Crystal & Symmetry & System & Functional & Result \\
\hline
4-nm-thick Sr-doped Ga22In14N36 & - & - & HSE06 multiphonon and radiative capture coefficients in Shockley-Read-Hall statistics & log10 of the trap-assisted (SRH) recombination lifetime -6.73 s \\
InSe: monolayer InSe with 3 O and 1 Se added, structure a10cf1 & - & - & DFT-r2SCAN & energy relative to the starting structure -7.34 eV \\
GaAs with Zn impurities at 10^17 cm⁻³, grown at 650 °C under conditions corresponding to 0.3 on a scale from anion-poor (0) to anion-rich (1) & - & - & HSE (33% exact exchange) defect energies in mass action & log₁₀ of the valence-band hole concentration in cm⁻³ 16.98; log₁₀ of the solute saturation concentration in cm⁻³ 19.44; supersaturation in energy terms -0.901 eV \\
cubic barium iridium antimonide (Ba3Ir4Sb4) & No. 217 & (211) face & r2SCAN+rVV10 & specific surface energy 0.76 J/m^2 \\